DFT results

* ScVB₄ [P6/mmm], (11-20) face, 6.0 Å film: HSE12 calculated VBM–CBM gap 0.00 eV
* Co₅Pd₂ [C2/m]: MGGAC calculated VBM–CBM gap 0.00 eV